First-principles data

Compound, System, Theory, Ground-state partial charge on hafnium from Bader analysis [e]
monoclinic O2Zr, "substitutional Hf on the Zr site paired with substitutional Mg on the Zr site, charge 0, atom: Hf with 7 O at 2.05 to 2.26 Å, part of the defect", r²SCAN, 2.65